{"formula": "PtGeS", "sg": "P213", "xc": "optB88-vdW", "hole mass (harmonic mean over directions) [m_e]": 0.356, "highest zone-centre vibration of the computed cell [cm⁻¹]": 329.4}
{"formula": "CdHOBr", "sg": "P63mc", "xc": "DFT-HSE06", "calculated smallest direct gap [eV]": 2.838}
{"formula": "LaPtGe3", "sg": "I4mm", "case": "-1.5% uniaxial strain along [001]", "xc": "DFT-PBEsol", "density of states within about 0.2 eV of the Fermi level [states/eV per atom]": 0.284, "energy relative to the unstrained cell [meV/atom]": 1.632, "uniaxial stress, positive in tension [GPa]": -1.789}
{"formula": "InGaSSe", "sg": "P3m1", "case": "+0.75% biaxial strain parallel to (0001)", "xc": "PET-OMAD-S+D3(BJ) (machine-learned potential)", "volume [Å³ per atom]": 23.6}